DFT results

Ca2MnV2O8 in C2/m was studied in DFT (PBEsol), where its magnetic moment equals 0.38 μB per atom.
Within DFT (r2SCAN), the Mn$_{2}$Fe$_{3}$Al$_{3}$ (010) surface in Immm (thickness t = 3.9 Å) is found to have a magnetic moment of 1.23 μB per atom.
Within DFT (r2SCAN), a (110)-oriented slab of MnBiO$_{4}$ (around 8 Å in thickness, indices relative to the ordered structure's axes, outermost O exchanged for Se) is found to have a magnetic moment of 0.56 μB per atom.
LaSm$_{3}$N$_{4}$ in Pm$\bar{3}$m was studied in DFT (r2SCAN), where its magnetic moment equals 1.88 μB per atom.
TaMnCo2 in Fm-3m was studied in DFT (r2SCAN), where its magnetic moment equals 1.50 μB per atom.
Within DFT (PBEsol), the (001) surface of MnPd10 in C2/m (17.7 Å film) is found to have a magnetic moment of 0.46 μB per atom.
A (001) film of EuVO4 (about 11 Å thick, with Se for the outermost O) was studied in DFT (PBEsol) (remark: doubtful: the k-mesh, or the interpolation on it, may be too coarse), where its magnetic moment equals 1.14 μB per atom.
Within DFT (PBEsol), the MgSc$_{2}$MnO$_{6}$ (11$\bar{2}$0) surface in R$\bar{3}$ (thickness t = 5.3 Å) is found to have a magnetic moment of 0.30 μB per atom.
Within HISS, the (010) double perovskite La2NiRuO6 surface (film thickness 11.3 Å) is found to have a magnetic moment of 0.40 μB per atom.
Within hybrid DFT (HSE06), the L21 TaCo$_{2}$Al (110) surface (thickness t = 4.2 Å) is found to have a magnetic moment of 0.50 μB per atom.
Within HISS, the MnPdNiGa (100) surface in I$\bar{4}$m2 (thickness t = 5.7 Å) is found to have a magnetic moment of 1.22 μB per atom.
Within hybrid DFT (HSE06), the (10-10) surface of Co3Pd in P63/mmc (8.9 Å film) (remark: doubtful: the result may owe much to the strain of another method's geometry) is found to have a magnetic moment of 1.59 μB per atom.